Computed values

Compound; Symmetry; Method; Result
C14H22O2; P21; r²SCAN+rVV10 shifted to the HSE06 gap; "refractive index n for 589 nm light polarised at 35° to the c axis 1.62; index of refraction along b at a wavelength of 589 nm 1.63; refractive index for 589 nm light polarised at an angle of 20° to the a-axis 1.66"
ScHSe; P-6m2; r²SCAN shifted to the HSE06 gap; "real part of the refractive index at 589 nm with the electric field perpendicular to c 3.51; refractive index for 589 nm light polarised parallel to the c-axis 3.67"
K2PdAs2Se6; P-3; r²SCAN+rVV10 shifted to the HSE06 gap; "real part of the refractive index at 589 nm with the electric field perpendicular to c 4.28; refractive index for 589 nm light polarised parallel to the c-axis 3.43"
SnRuSbO6; P42nm; r²SCAN shifted to the HSE06 gap; "real part of the refractive index at 589 nm with the electric field perpendicular to c 2.32; refractive index for 589 nm light polarised parallel to the c-axis 2.70"
AlP3N3HBr4Cl6; P-1; r²SCAN+rVV10 shifted to the HSE06 gap; "refractive index for 589 nm light polarised at an angle of 40° to the a-axis 1.74; refractive index n for 589 nm light polarised at 46° to the c axis 1.77; n(589 nm) at 39° from the b axis 1.81"
BaNiF4; Cmc21; r²SCAN+U shifted to the HSE06 gap; "refractive index along the a axis at 589 nm 1.57; index of refraction along b at a wavelength of 589 nm 1.55; refractive index for 589 nm light polarised parallel to the c-axis 1.57"
GaCrWO6; P42nm; r²SCAN+U shifted to the HSE06 gap; "real part of the refractive index at 589 nm with the electric field perpendicular to c 2.35; refractive index for 589 nm light polarised parallel to the c-axis 2.47"
KLiPaS3; Cmcm; r²SCAN shifted to the HSE06 gap; "refractive index along the a axis at 589 nm 2.26; index of refraction along b at a wavelength of 589 nm 2.05; refractive index for 589 nm light polarised parallel to the c-axis 2.19"
MgTe2O5; Pbcn; r²SCAN shifted to the HSE06 gap; "refractive index along the a axis at 589 nm 2.07; index of refraction along b at a wavelength of 589 nm 2.13; refractive index for 589 nm light polarised parallel to the c-axis 2.17"
GaTiSbO6; P42nm; r²SCAN shifted to the HSE06 gap; "real part of the refractive index at 589 nm with the electric field perpendicular to c 2.10; refractive index for 589 nm light polarised parallel to the c-axis 2.24"
Ca4AsS2Br; I4/mmm; r²SCAN+rVV10 shifted to the HSE06 gap; "real part of the refractive index at 589 nm with the electric field perpendicular to c 2.53; refractive index for 589 nm light polarised parallel to the c-axis 2.59"
C12H16Cl2MnN2O3; P-1; r²SCAN+rVV10 shifted to the HSE06 gap; "refractive index n for 589 nm light polarised at 49° to the c axis 1.59; refractive index for 589 nm light polarised at an angle of 39° to the a-axis 1.72; refractive index n for 589 nm light polarised at 41° to the c axis 1.76"